First-principles data

Crystal & Symmetry & Method & Remark & Energy of mixing from SiS2 and GeS2 in the P3221 structure [meV/atom] \\
\hline
Ge$_2$S$_6$Si & C2, monoclinic & PBE0 & doubtful: it includes the strain energy of another functional's geometry & -1.774 \\
GeS$_6$Si$_2$ & C2, monoclinic & PBE0 & doubtful: it includes the strain energy of another functional's geometry & -2.504 \\